Computed values

With r2SCAN+rVV10, we obtain for the reaction Ga(C2H5)3(g) + NH2* → NH(Ga(C2H5)2)* + C2H6(g) (exchange with a surface group; the two bonds swap partners) at a surface In atom on otherwise bare InN(10-10) (N-H at a neighbouring site, 1.61 nm² periodic surface cell) (remark: other bonds change too; the surface rearranged as it relaxed) a new Ga-N bond length in the product of 1.79 angstrom.